* Cd3HgSe2Te2 [P3m1]: GGA-PBEsol c44 11.96 GPa, Poisson's ratio from the Hill-averaged bulk and shear moduli 0.363, longitudinal sound velocity vl (polycrystalline) 3.178 km s⁻¹, transverse elastic wave velocity in the polycrystal 1.474 km s⁻¹, Debye temperature (elastic) 157.0 K